Computed values

## amorphous InGaZnO4, O atom (neighbours Zn at 1.90 Å (which has 3 O), Zn at 1.96 Å (4 O), In at 2.15 Å (6 O), In at 2.35 Å (6 O)), defect-free, quenched sample 8, 1 eV broadening, energy scale calibrated to ZnO's measured peak
LAK with a full core hole on r2SCAN geometries results
remark: not checked against measurements; a learned potential made the glass
X-ray absorption cross-section σ at O K-edge peak 1 of 4: 1.09 Mb
O K-edge absorption cross section at the 2nd of 4 peaks: 0.72 Mb
O K-edge XANES peak cross-section (peak 3 of 4): 0.48 Mb
O K-edge absorption cross section at the 4th of 4 peaks: 0.38 Mb